SrPt₅Ga₃ (Cmcm) by r2SCAN => colour CIELAB (L*) 79, colour CIELAB (a*) 0.00, colour CIELAB (b*) 3, colour CIELAB (C*) 3
NiRhPt (I4mm) by r2SCAN => colour CIELAB (L*) 88, colour CIELAB (a*) -1, colour CIELAB (b*) 3, colour CIELAB (C*) 3
Zr2SnC MAX phase (P63/mmc) by r2SCAN => colour CIELAB (L*) 75, colour CIELAB (a*) -1, colour CIELAB (b*) -2, colour CIELAB (C*) 2
La₆RhZn₅ (Immm) by r2SCAN => colour CIELAB (L*) 81, colour CIELAB (a*) -2, colour CIELAB (b*) -1, colour CIELAB (C*) 2
TiNi₆Ga (P4/mmm) by r2SCAN => colour CIELAB (L*) 85, colour CIELAB (a*) 3, colour CIELAB (b*) 3, colour CIELAB (C*) 5
La₂MgPd₄Si₃ (P4̄m2) by r2SCAN => colour CIELAB (L*) 75, colour CIELAB (a*) -1, colour CIELAB (b*) 5, colour CIELAB (C*) 5
RuRh5Ga6 (Immm) by r2SCAN => colour CIELAB (L*) 75, colour CIELAB (a*) -3, colour CIELAB (b*) 3, colour CIELAB (C*) 4
ScMnPt6 (P4/mmm) by r2SCAN => colour CIELAB (L*) 81, colour CIELAB (a*) -1, colour CIELAB (b*) -4, colour CIELAB (C*) 4
Sr₂PdIn₇ (P4̄m2) by r2SCAN => colour CIELAB (L*) 82, colour CIELAB (a*) 0.00, colour CIELAB (b*) -1, colour CIELAB (C*) 1
Nb2NiRh2 (C2/m) by r2SCAN => colour CIELAB (L*) 82, colour CIELAB (a*) 0.00, colour CIELAB (b*) 2, colour CIELAB (C*) 2
Hf₂Ni₂Ir₂ZnAl (P4̄m2) by r2SCAN => colour CIELAB (L*) 69, colour CIELAB (a*) -3, colour CIELAB (b*) -1, colour CIELAB (C*) 3
La₃Pt₈In (R3m) by r2SCAN => colour CIELAB (L*) 79, colour CIELAB (a*) -2, colour CIELAB (b*) 0.00, colour CIELAB (C*) 2
Nb₂NiRh₃ (Cmmm) by r2SCAN => colour CIELAB (L*) 83, colour CIELAB (a*) 0.00, colour CIELAB (b*) 0.00, colour CIELAB (C*) 0.00
CaAu₄Sn₅ (Immm) by r2SCAN => colour CIELAB (L*) 83, colour CIELAB (a*) -1, colour CIELAB (b*) 8, colour CIELAB (C*) 8
Pd12GaSn3 (P4/mmm) by r2SCAN => colour CIELAB (L*) 85, colour CIELAB (a*) -1, colour CIELAB (b*) 3, colour CIELAB (C*) 3
Heusler TbAu₂In by r2SCAN => colour CIELAB (L*) 89, colour CIELAB (a*) -4, colour CIELAB (b*) 19, colour CIELAB (C*) 20
CaNiAs₂ (P4/nmm) by r2SCAN => colour CIELAB (L*) 79, colour CIELAB (a*) 3, colour CIELAB (b*) 9, colour CIELAB (C*) 9
Ba₂In₁₇ (R3̄m) by r2SCAN => colour CIELAB (L*) 92, colour CIELAB (a*) 0.00, colour CIELAB (b*) -1, colour CIELAB (C*) 1
Ca₅Al₉ (R3̄m) by r2SCAN => colour CIELAB (L*) 81, colour CIELAB (a*) -1, colour CIELAB (b*) -2, colour CIELAB (C*) 3
SrPtSi2 (R-3m) by r2SCAN => colour CIELAB (L*) 68, colour CIELAB (a*) -2, colour CIELAB (b*) 10, colour CIELAB (C*) 10
Hf₂TiIn (P4/mmm) by r2SCAN => colour CIELAB (L*) 80, colour CIELAB (a*) 1, colour CIELAB (b*) 5, colour CIELAB (C*) 5
Li₃Pd₂Ga₃ (R3m) by r2SCAN => colour CIELAB (L*) 82, colour CIELAB (a*) 6, colour CIELAB (b*) 15, colour CIELAB (C*) 16
HfCuSi₂ (P4/nmm) by r2SCAN => colour CIELAB (L*) 77, colour CIELAB (a*) 1, colour CIELAB (b*) 2, colour CIELAB (C*) 2
La₂Rh₃AgAs₄ (P4̄m2) by r2SCAN => colour CIELAB (L*) 69, colour CIELAB (a*) -1, colour CIELAB (b*) -2, colour CIELAB (C*) 2
ScNi2Al3 (P6/mmm) by r2SCAN => colour CIELAB (L*) 74, colour CIELAB (a*) -4, colour CIELAB (b*) 6, colour CIELAB (C*) 8
GdMnSi (P4/nmm) by r2SCAN => colour CIELAB (L*) 74, colour CIELAB (a*) -1, colour CIELAB (b*) 2, colour CIELAB (C*) 2
Ca₂Ag₃GaSn₄ (P4̄m2) by r2SCAN => colour CIELAB (L*) 80, colour CIELAB (a*) -1, colour CIELAB (b*) 1, colour CIELAB (C*) 2
Pd₈Zn₂Bi (C2/m) by r2SCAN => colour CIELAB (L*) 82, colour CIELAB (a*) 1, colour CIELAB (b*) 4, colour CIELAB (C*) 4
Sr₃CoMn₂O₉ (C2/m) by r²SCAN+U => colour CIELAB (L*) 67, colour CIELAB (a*) -4, colour CIELAB (b*) 10, colour CIELAB (C*) 11
La₃MgNi₃ (Cmcm) by r2SCAN => colour CIELAB (L*) 80, colour CIELAB (a*) -1, colour CIELAB (b*) -1, colour CIELAB (C*) 2
Sc₁₂Ni₆Bi (Im3̄) by r2SCAN => colour CIELAB (L*) 78, colour CIELAB (a*) -2, colour CIELAB (b*) 4, colour CIELAB (C*) 4
RuPt₂ (I4/mmm) by r2SCAN => colour CIELAB (L*) 89, colour CIELAB (a*) 1, colour CIELAB (b*) 2, colour CIELAB (C*) 2